{"formula": "Ba3Pd2Ga9", "sg": "Immm", "xc": "r²SCAN", "states at the Fermi level per eV per atom of its element (Ba 5d)": 0.48, "states at the Fermi level per eV per atom of its element (Pd 4d)": 0.22, "states at the Fermi level per eV per atom of its element (Ga 4s)": 0.034, "states at the Fermi level per eV per atom of its element (Ga 4p)": 0.31}